* bare ruthenium(0001), full inhibitor layer of butylphosphonic acid (bound by BuPO3H2 → PC4H10O3* + ½ H2), 1.57 nm² cell, 5.7 molecules per nm²: r²SCAN+rVV10 (remark: this method missed its lab check on layers' densities and losses) mean reaction energy per molecule -2.33 eV, reaction energy of putting back the most weakly held molecule -2.85 eV
* atomic nitrogen adsorbed on the silicon-terminated (10-12) surface of TaSi<sub>2</sub>, 1.0 N atoms/nm², most stable site: BEEF-vdW on rescaled rev-vdW-DF2 geometries (remark: the same calculation in rev-vdW-DF2 missed its lab check on pure metals) adsorption energy (N taken from gaseous NH3 minus 3/2 H2, negative if exothermic) -0.39 eV